Calculated properties

Within HSE06, C32H24N2O14Rh2 (space group P-1) is found to have a calculated smallest direct gap of 2.09 eV.
Within HSE06, CuRhSnS4 (space group Imma) is found to have a calculated smallest direct gap of 1.60 eV, a calculated fundamental gap including spin–orbit effects of 1.56 eV and a calculated direct band gap with SOC of 1.60 eV.